1. defect chalcopyrite CdGa2Se4 [I-4], at 300 K: r2SCAN+rVV10 cubic anharmonic force as a percentage of the harmonic force at classical thermal displacements 19, four-phonon scattering as a percentage of all scattering of heat-carrying phonons 10, percentage of lattice thermal conductivity from wave-like tunnelling 1
2. Sr6Te5Se [C2/m, No. 12], at 600 kelvin: r2SCAN+rVV10 cubic anharmonic force as a percentage of the harmonic force at classical thermal displacements 28, four-phonon scattering as a percentage of all scattering of heat-carrying phonons 18
3. SrCu(SeO3)2 [C2/c], at 600 K: r2SCAN cubic anharmonic force as a percentage of the harmonic force at classical thermal displacements 24, four-phonon scattering as a percentage of all scattering of heat-carrying phonons 20, percentage of lattice thermal conductivity from wave-like tunnelling 27
4. TiRu7O16 [Immm], at 300 K: r2SCAN cubic anharmonic force as a percentage of the harmonic force at classical thermal displacements 15, four-phonon scattering as a percentage of all scattering of heat-carrying phonons 8
5. ZnWN2 [P6_3mc, No. 186], at 600 kelvin: r2SCAN cubic anharmonic force as a percentage of the harmonic force at classical thermal displacements 16, four-phonon scattering as a percentage of all scattering of heat-carrying phonons 19, percentage of lattice thermal conductivity from wave-like tunnelling 2
6. Sm3Cu3Sb4 [I-43d, No. 220], at 600 kelvin: r2SCAN cubic anharmonic force as a percentage of the harmonic force at classical thermal displacements 24, four-phonon scattering as a percentage of all scattering of heat-carrying phonons 8, percentage of lattice thermal conductivity from wave-like tunnelling 18
7. Mg30MnFeO32 [Pmmm], at 300 K: r2SCAN+U cubic anharmonic force as a percentage of the harmonic force at classical thermal displacements 12, four-phonon scattering as a percentage of all scattering of heat-carrying phonons 4
8. Sc11Ge10 [I4/mmm], at 300 K: r2SCAN cubic anharmonic force as a percentage of the harmonic force at classical thermal displacements 17, four-phonon scattering as a percentage of all scattering of heat-carrying phonons 6, percentage of lattice thermal conductivity from wave-like tunnelling 16
9. Sr5Bi2Te2S6 [P-3m1, No. 164], at 600 kelvin: r2SCAN+rVV10 cubic anharmonic force as a percentage of the harmonic force at classical thermal displacements 28, four-phonon scattering as a percentage of all scattering of heat-carrying phonons 15, percentage of lattice thermal conductivity from wave-like tunnelling 16
10. BaPdPtO6 [P312, No. 149], at 600 kelvin: r2SCAN cubic anharmonic force as a percentage of the harmonic force at classical thermal displacements 21, four-phonon scattering as a percentage of all scattering of heat-carrying phonons 14, percentage of lattice thermal conductivity from wave-like tunnelling 7
11. Ba2Gd(CO3)2F3 [Pbcn, No. 60], at 600 kelvin: r2SCAN cubic anharmonic force as a percentage of the harmonic force at classical thermal displacements 20, four-phonon scattering as a percentage of all scattering of heat-carrying phonons 27, percentage of lattice thermal conductivity from wave-like tunnelling 45
12. Lu(SeO3)Cl [Pnma], at 300 K: r2SCAN cubic anharmonic force as a percentage of the harmonic force at classical thermal displacements 16, four-phonon scattering as a percentage of all scattering of heat-carrying phonons 19, percentage of lattice thermal conductivity from wave-like tunnelling 9
13. RbMgBO3 [P213], at 300 K: r2SCAN cubic anharmonic force as a percentage of the harmonic force at classical thermal displacements 14, four-phonon scattering as a percentage of all scattering of heat-carrying phonons 8, percentage of lattice thermal conductivity from wave-like tunnelling 15
14. CuNiGaF6 [P-31c, No. 163], at 300 kelvin: r2SCAN+U cubic anharmonic force as a percentage of the harmonic force at classical thermal displacements 21, four-phonon scattering as a percentage of all scattering of heat-carrying phonons 22, percentage of lattice thermal conductivity from wave-like tunnelling 22
15. YbClF [P4/nmm, No. 129], at 300 kelvin: r2SCAN cubic anharmonic force as a percentage of the harmonic force at classical thermal displacements 18, four-phonon scattering as a percentage of all scattering of heat-carrying phonons 8, percentage of lattice thermal conductivity from wave-like tunnelling 4
16. α-Zr5Si4, at 300 kelvin: r2SCAN cubic anharmonic force as a percentage of the harmonic force at classical thermal displacements 12, four-phonon scattering as a percentage of all scattering of heat-carrying phonons 3, percentage of lattice thermal conductivity from wave-like tunnelling 3